Simulation summary

| crystal | symmetry | system | theory | remark | result | lab value |
|---|---|---|---|---|---|---|
| ordered W0.25Mo0.75O3 | Pm, No. 6 | +1.2% (001) biaxial strain | rVV10 | - | energy relative to the unstrained cell 2.681 meV/atom; mean in-plane stress, positive in tension 2.669 GPa | - |
| Sc2AlGa3N6 | Cm, No. 8 | - | PBE | - | density 5.300 g/cm³; mean distance to the nearest neighbour 2.008 Å; lattice constant a 9.447 Å; lattice constant b 4.345 Å; lattice constant c 6.346 Å; β of the conventional cell 99.43 ° | - |
| cotunnite HfO2 | Pnma | at 3 GPa | PBE | - | hole mass (harmonic mean over directions) 1.040 m_e | - |
| rutile GeO2 | P42/mnm | +0.75% biaxial strain in the (110) plane | rigid-ion Morse (force field) | - | lowest optical phonon at the zone centre (negative if imaginary) 211.0 cm⁻¹ | - |
| Bi2In2Se3Te3 | Cm | - | PET-OMat-S+D3(BJ) (machine-learned potential) | - | formation energy -0.24 eV/atom | - |
| cubic SbNa3 | - | - | BLYP | - | mean electron effective mass 0.04 m_e | - |
| wurtzite CuCl | P63mc | -2% uniaxial strain along [1-100] | HSE06 | - | calculated band gap 2.38 eV | unstrained CuCl (F-43m): band gap = 3.4 eV |
| 2H-WSe2 | P63/mmc | -2.4% biaxial strain in the (0001) plane | PBE+D3(BJ) | - | strain normal to the (0001) plane 0.949 % | - |
| HfSe2 | - | sheet | r²SCAN | - | electron affinity 4.95 eV | - |
| ordered Ti0.5Zr0.5Si2 | F222, No. 22 | - | PBEsol | - | density 4.614 g/cm³; mean distance to the nearest neighbour 2.589 Å; lattice constant a 4.921 Å; lattice constant b 8.413 Å; lattice constant c 8.744 Å; mean distance from the Zr site to its 10 nearest neighbours 2.745 Å | - |
| MgMnZnN3 | Cc | no spin | r²SCAN | doubtful | density of states within about 0.4 eV of the Fermi level 0.579 states/eV per atom | - |
| NbN | Fm-3m, No. 225 | - | PBE | - | formation energy -0.98 eV/atom | NbN (hexagonal): formation enthalpy = -56.8 kcal/mol |
| Co4PtSi10 | C2/m, No. 12 | - | MACE-MPA-0 (machine-learned potential) | - | shear modulus (Hill average) 50.86 GPa; Young's modulus (Hill average) 138.8 GPa | - |
| Cd6S3SeTe2 | P3m1 | +1.5% biaxial strain in the (0001) plane | AM05 | - | calculated smallest direct gap 0.156 eV | - |
| Cs2SnI6 | Fm-3m | - | HSEsol | - | calculated smallest direct gap 0.903 eV | - |
| rock-salt VC | Fm-3m, No. 225 | cell parameters taken from VN | MS2 | - | calculated band gap 0.00 eV | unstrained VC (NaCl type, Fm-3m): band gap = 0 eV (a metal, no gap) |